Calculated properties

t-HfO2(100) (space group P42/nmc) between N-terminated TiN(111) electrodes in short circuit, 8 cation planes thick, clamped to the polar phase's lattice, pseudocubic indices, fourfold axis in the plane along the polar phase's long axis, rock-salt TiN strained to fit the film, abrupt single-domain model, at the narrower of its two interfaces by r²SCAN+rVV10 (remark: not checked against measurements; an electrode reconstructed; the film reconstructed here) → areal density of contacts from the film's Hf to the electrode's Ti 14.0 per nm², shortest length of contacts from the film's Hf to the electrode's Ti 2.96 Å, mean length of contacts from the film's Hf to the electrode's Ti 3.46 Å
t-ZrO2, Cr_i, atoms exchanged with reservoirs of the pure elements by HSE06 (remark: a lower state may be missing; a hybrid suits this metal reservoir poorly; not checked against measurements) → formation energy with Fermi level in mid gap -0.02 eV
gaseous Ir(iPr-amd)(C2H4)⁻, doublet, anion of: (N,N'-diisopropylacetamidinato)(ethylene)iridium by ωB97X-D3(BJ) → shortest Ir-N distance (center to ligand) 2.183 Å, longest Ir-N distance (center to ligand) 2.189 Å, Ir-C distance (center to ligand) 2.052 Å, C2H4-Ir-N angle 150 degrees, N-Ir-N angle 60 degrees
AlN (aluminum nitride), Mo_Al, net spin moment: 2 μB for charge +1, 1 μB for charge 0 by DD-r²SCAN (remark: the spin is unsure) → mass-weighted displacement ΔQ between the charge states (+1/0) 1.71 amu^½ Å, largest displacement of an atom between the charge states (+1/0) 0.15 Å
Si(OSiH3)2F–OSiH3 + H3O⁺(aq) (Si–O acid hydrolysis, SiO2 cluster model), 3 extra explicit H2O, [etchant] = 1 M, associative pathway by DLPNO-CCSD(T)/CBS//B3LYP-D4 plus ωB97M-V/SMD solvation (remark: this method missed its lab check; the change with temperature is unreliable; probably too high, as the hydronium must stay beside the bond) → log10 of the Eyring rate per bond in s⁻¹ (80 °C, 1 mol/L of etchant) -4.3, log10 of the Eyring rate per bond in s⁻¹ (160 °C, 1 mol/L of etchant) -3.2
Ge(111), with one H on each top Ge atom, etch step (*Ge)SiF3 + HCl(g) → *GeH + SiClF3(g) (HCl breaking the last Si-Ge back bond), 1.25 nm² cell by r²SCAN+rVV10 → zero-point correction to the activation barrier (from the adsorbed state) -0.05 eV, zero-point correction to the transition-state energy (relative to the separated reactants) -0.02 eV, zero-point correction to the adsorption energy before reaction 0.03 eV, zero-point correction to the reaction energy (from the separated reactants to the separated products) 0.05 eV
wurtzite BeO (P63mc, No. 186), Pd_i by r2SCAN → distance from the Pd atom to its nearest neighbour, O (charge +4) 1.93 Å, distance from the Pd atom to its nearest neighbour, O (charge +3) 1.95 Å, distance from the Pd atom to its nearest neighbour, O (charge +2) 1.86 Å, distance from the Pd atom to its nearest neighbour, O (charge +1) 1.93 Å, distance from the Pd atom to its nearest neighbour, O (charge 0) 1.88 Å, distance from the Pd atom to its nearest neighbour, Be (charge -2) 2.00 Å
ZrO2 + 3.12 at.% Be (cation basis), orthorhombic Pbca, antipolar, with 1.56% of O sites empty to balance the dopant charge, film constrained in plane to the (111) net of the polar phase, biaxially strained by -2%, own lowest-energy orientation, alloy modeled by one Zr31BeO63 SQS by HSE06 on r²SCAN+rVV10 geometries (remark: not checked against measurements) → calculated band gap (counting any defect levels) 5.31 eV
ZrSiO4 (I41/amd), Al on Si's site next to a vacancy of O, in its lowest form at each charge by HSE06 (remark: the supercell may bias an open shell's anisotropy; not checked against measurements) → change in formation energy at a hydrostatic volume change of -1.5% (charge +2, Fermi level at the valence band top) 112 meV, change in formation energy at a hydrostatic volume change of +1.5% (charge +2, Fermi level at the valence band top) -125 meV, change in formation energy at -2% biaxial strain in the (001) plane (charge +2, Fermi level at the valence band top) 142 meV, change in formation energy at -1% strain under uniaxial stress along [100] in the most favourable orientation (charge +2, Fermi level at the valence band top) 17 meV, change in formation energy at +1% strain under uniaxial stress along [100] in the most favourable orientation (charge +2, Fermi level at the valence band top) -71 meV
gas-phase ligand exchange between PtF6 and SiCl4 to form PtClF5 and SiCl3F by r²SCAN-D4//ωB97X-D3(BJ) (remark: not checked against measurements; strong spin-orbit coupling is left out) → reaction enthalpy at 298 K -125.0 kJ/mol
amorphous In-Zn mixed oxide with a molar In-to-Zn ratio of 1:2, O atom (bonded to 1 In and 3 Zn; 2.26 Å from the defect) at an O vacancy (charge +2; the missing O was bonded to 2 In and 2 Zn; nearest metals In at 2.4 Å, Zn at 2.5 Å, Zn at 2.7 Å, In at 2.8 Å and Zn at 2.9 Å) by HSE06 on r²SCAN geometries (remark: such values missed their lab check; a learned potential made the glass; includes a lasting rearrangement of the glass) → quadrupole coupling C_Q of ¹⁷O -1.99 MHz
RhSi (Pnma), free-standing 1.28 nm thick (001) film, 16 atomic layers, both faces Si-terminated and cut 0.93 Å above the next Rh layer, 300 K, current along [100] by RPBE on rescaled r²SCAN geometries (remark: not checked against measurements) → ballistic conductance per width (Fermi level shifted by -0.2 eV) 2.87 G₀/nm, ballistic conductance per width (Fermi level shifted by -0.1 eV) 2.79 G₀/nm, ballistic conductance per width (Fermi level shifted by +0.1 eV) 3.60 G₀/nm, ballistic conductance per width (Fermi level shifted by +0.2 eV) 3.91 G₀/nm
N on O's site with added H near the interface of amorphous Al2O3 on β-Ga2O3(-201), depth 3.3 Å in β-Ga2O3 (from interface 1) by HSE06 (remark: one site in one model; this method missed its lab check) → transition level above valence band of β-Ga2O3 (+2/0) 1.25 eV
ZnSe (F-43m) with a substitutional bromine concentration of 1.4×10²¹ cm⁻³ (6.25% of the selenium sublattice), periodic dopants in charge state q = 0, undoped lattice parameters from r2SCAN, w/o SOC by HSE06 on r²SCAN geometries (remark: not checked against measurements; the sampled k-points may miss some valleys) → Fermi level above the conduction band edge (undoped host with as many electrons in jellium) 1.482 eV
Ru(dmbd)(CO)3 adsorbed on Ru(10-15) precovered with 5.9 NH per nm², 1.69 nm² cell, dmbd: 2,3-dimethylbutadiene by RPBE//rev-vdW-DF2 (remark: the same calculation in rev-vdW-DF2 missed its lab check on clean surfaces; the layer rearranges into a higher form than its reference, and a lower one may exist; an adsorbed state may be short-lived; the search may have missed a lower arrangement of the layer) → adsorption energy (negative if bound) -0.28 eV
polar Pca2₁ Hf0.5Zr0.5O2 with cation-site fractions of 3.12% Ge and 3.12% Ce, fully relaxed, one Hf15Zr15GeCeO64 special quasirandom structure (SQS), single-domain, x_1 along the long axis and x_3 along P, with P referenced to fluorite by LDA (remark: not checked against measurements) → elastic constant C44 87 GPa, elastic constant C55 88 GPa, elastic constant C66 126 GPa
SiO2 on strained Si0.5Ge0.5(001), lattice-matched in-plane to Si, Si dangling bond (backed by two Si and one Ge, a centre of the Pb family) near the interface, 0.9 Å into the Si0.5Ge0.5 from interface 1, total charge 0, reaction: Si-H + H′2 → Si-H′ + HH′ by HISS (remark: one path at one site in one model; the products have a lower arrangement; the same calculation in HSE06 missed its lab check) → energy of the final state relative to the neutral passivated site alone and H2 in the gas 0.20 eV
clean (010)-oriented NiSi surface (Pnma convention, b shorter than a and c), C atom (bonded to 3 H and C) of intact adsorbed BuSH, adsorbed at an areal density of 0.89/nm² by r²SCAN ΔSCF on r²SCAN+rVV10 geometries (remark: not checked against measurements; the thin slab distorts; the surface is metastable, as it has a lower form; at best metastable, as a reacted form is lower; the hole is probably overscreened in this small cell) → core-level C 1s binding-energy shift (relative to C bonded to 3 H and C in gaseous BuSH, after adding the adsorbate-free surface's work function) -1.17 eV, final-state (screening) part of the C 1s shift (relative to C bonded to 3 H and C in gaseous BuSH, after adding the adsorbate-free surface's work function) -1.83 eV
bare Si0.5Ge0.5(100), with buckled dimers (p(2×2)), O atom (bonded to H and O) of intact adsorbed H2O2, coverage 0.82 per nm² by HSE06 ΔSCF on r²SCAN+rVV10 geometries (remark: one random arrangement of the alloy; at best metastable, as a reacted form is lower; less sure, as electrons probably drifted into a level that the hole pulls down) → core-level O 1s binding energy (from the vacuum level of the adsorbate-free surface, calibrated to one measured line) 537.73 eV
amorphous La2Si2O7, reaction Si-O + NH3 → Si-NH2 + H-O of one molecule with one Si-O bond, at one 1.71 Å bond picked as typical, with the attacked Si bonded to 4 O, and the leaving O to 2 Si and 1 La at angles of 88° and 127° to the bond, in the product by r²SCAN+rVV10 (remark: a learned potential made the glass; other bonds change too) → distance from the attacked Si to the leaving O 2.99 Å, distance from the attacked Si to the molecule's N 1.79 Å, distance from the molecule's N to the transferred H 3.56 Å, distance from the leaving O to the transferred H 1.05 Å
amorphous oxide with a metal composition of In:Ga:Zn = 1:3:6, Zn atom (bonded to 4 O at 1.93 to 2.03 Å), defect-free, melt-quenched sample 6 by r²SCAN with semicore states (remark: such values missed their lab check; a learned potential made the glass) → quadrupole coupling C_Q of ⁶⁷Zn 27.5 MHz
amorphous In-Ga-Zn oxide (In:Ga:Zn = 3:2:1), O atom (bonded to 1 In and 2 Ga at 1.87 to 2.10 Å), defect-free, quenched sample 8 by LAK on r²SCAN geometries (remark: such values missed their lab check; a learned potential made the glass) → quadrupole coupling C_Q of ¹⁷O 5.73 MHz
gas-phase dissociative ionization e⁻ + Sc(NMe2)2(OH) → Sc(NMe2)2⁺ + OH + 2 e⁻ by CCSD(T)//ωB97X-D3(BJ) (remark: not checked against measurements) → thermochemical threshold energy at 0 K 11.03 eV
reaction of Si(NH2)F2-NHSiH3 (Si3N4 cluster model) with two HF in water to break the Si–N bond, 3 additional explicit water molecules, 1 M preassociated etchant, associative pathway by LC-ωPBE-D3(BJ)/SMD//B3LYP-D4 (remark: this method missed its lab check; probably overstates the barrier, as another protonated group would leave first; rough, as its top isn't a saddle; ωB97M-V's Si-N barriers are far below those from measured etch rates) → Gibbs energy barrier at 25 °C (largest rise from the reactants or any minimum reached first) 54.2 kJ/mol, log10 of the Eyring rate per bond in s⁻¹ (25 °C, 1 mol/L of preassociated etchant) 3.3
the gas-phase oxygen transfer WCp2 + N2O → WOCp2 + N2 by transition-state theory with Eckart tunneling on ωB97M-V//ωB97X-D3(BJ) (remark: this method missed its lab check on rates; spin-contaminated; needs a change of spin, so may be far slower; strong spin-orbit coupling is left out; a far lower saddle may exist) → log10 of the reaction probability per collision (100 °C, singlet path, high-pressure limit) -11.4, log10 of the reaction probability per collision (200 °C, singlet path, high-pressure limit) -9.9, log10 of the reaction probability per collision (300 °C, singlet path, high-pressure limit) -8.9, log10 of the reaction probability per collision (400 °C, singlet path, high-pressure limit) -8.2
GaN (gallium nitride), (Fe_Ga–Si_Ga) defect complex, charge +1, spin 5/2, about C1 symmetry, nucleus: Fe with 4 N at 1.95 to 2.03 Å, part of the defect and with the most spin by DD-PBE0 on HSE06 geometries (remark: transition-metal guests' couplings missed their lab check; the orbital term is left out, and may be large) → isotropic ⁵⁷Fe hyperfine coupling a -14.3 MHz, axial ⁵⁷Fe hyperfine coupling b (A∥ = a + 2b) -0.11 MHz
amorphous Ga-Zn mixed oxide with a molar Ga-to-Zn ratio of 1:2, O atom (neighbours Ga at 1.86 Å (which has 4 O), Ga at 2.01 Å (5 O), Zn at 2.07 Å (4 O), Zn at 2.37 Å (4 O)), sample 3, generated by quenching, no defect introduced, smeared by 1 eV, energy axis anchored to the peak position measured for ZnO by LAK with a full core hole on r²SCAN geometries (remark: not checked against measurements; a learned potential made the glass) → peak cross-section of the O K-edge absorption (1st of 2 peaks) 1.32 Mb, peak cross-section of the O K-edge absorption (2nd of 2 peaks) 0.58 Mb
amorphous oxide with a metal composition of In:Ga:Zn = 5:1:6, In atom (neighbours O at 2.09 and 2.14 Å; H at 2.02 Å; nearest metal Zn at 3.24 Å; 1.59 Å from the defect) with the most spin in its sphere at an O vacancy holding one H (charge 0; as H on metal; the missing O was bonded to 2 In and 2 Zn; nearest metals In at 1.6 Å, In at 2.1 Å, Zn at 2.3 Å, Zn at 3.1 Å and Zn at 3.5 Å) by r2SCAN (remark: not checked against measurements; a learned potential made the glass; it may ionize in a larger cell; this method's Ga and In couplings were 30 to 70% too small in two measured radicals; the isotropic part lacks core polarization; this form is never the stable one in HSE06) → isotropic ¹¹⁵In hyperfine coupling 7193 MHz, principal ¹¹⁵In hyperfine value (smallest in size) 7103 MHz, principal ¹¹⁵In hyperfine value (middle in size) 7107 MHz, principal ¹¹⁵In hyperfine value (largest in size) 7368 MHz
an O vacancy near the interface of ZrO2/SiO2 on Si(001), 0.8 Å into the amorphous SiO2 from interface 3, the second interface of SiO2 with ZrO2, at a site bonded to 1 Si + 2 Zr by HSE06 (remark: one site in one model; a nearby site is lower; a lower state of another sort isn't counted; not converged with the cell's size; this method missed its lab check) → effective correlation energy U (charge +1) -0.09 eV
clean a-InGaZnO4, band of the symmetric Zn-O stretch of O bonded to Al and three Zn (mixed with the motion of the slab's own bonds; one mode per cell) at the reacting site before the step AlMe2* → AlMe* + Me* (earlier: AlMe3 monomer dissociates at its bond to Me), 1.2 nm² supercell by r²SCAN+rVV10 (remark: not checked against measurements; one small patch, and a learned potential made the glass; less sure, as it couples to atoms that were held) → infrared intensity (per cell, field normal to the surface) 16 km/mol
TiC (titanium carbide) (Fm-3m, No. 225), interstitial He diffusion, He on the C sublattice in equilibrium, displaced C ejected, ambient 1 bar of He, dilute-limit, compound formation neglected by PBEsol + harmonic transition-state theory on rescaled r²SCAN geometries and vibrations (remark: not checked against measurements; reaching this path from the most stable site may cost more) → log10 of the permeability in atoms/(m s) (100 °C) -64.3, log10 of the permeability in atoms/(m s) (400 °C) -28.4, log10 of the permeability in atoms/(m s) (800 °C) -11.8
bare Ta(110), surface Ta atom (bonded to 10 Ta, and to 2 Cl of the adsorbate; 0.1 Å above the adsorbate-free surface's top heavy atom) beside reacted Si2Cl6 (split into ClSi (on Ta), 5 × Cl (on Ta) and Si (on Ta)), coverage 0.81 per nm² by PBEsol ΔSCF on r²SCAN+rVV10 geometries (remark: its lab check passed, but had no case like this; other products may be lower) → core-level Ta 4f7/2 binding energy (from the Fermi level, calibrated to one measured line) 22.16 eV, core-level Ta 4f7/2 binding-energy shift (relative to the substrate's own line) 0.59 eV